First-principles data

Crystal & Space group & System & Method & S (900 K, doping 1e+18 cm⁻³) [μV K⁻¹] & S (900 K, doping 1e+19 cm⁻³) [μV K⁻¹] & S (900 K, doping 1e+20 cm⁻³) [μV K⁻¹] \\
\hline
monoclinic Ag$_2$Hf(BO$_3$)$_2$ & C2/m & electrons as charge carriers & HSE06 with spin–orbit coupling & -532 & -335 & -154 \\
AgScTe2 & P-3m1 & holes & HSE06 with spin–orbit coupling & 157 & 249 & 138 \\